{"formula": "tetragonal NaFeP", "sg": "P4/nmm", "xc": "r2SCAN-L", "density of states within about 0.2 eV of the Fermi level [states/eV per atom]": 0.403}
{"formula": "tetragonal La2YO2", "sg": "I4/mmm", "xc": "r2SCAN", "density of states within about 0.2 eV of the Fermi level [states/eV per atom]": 1.025}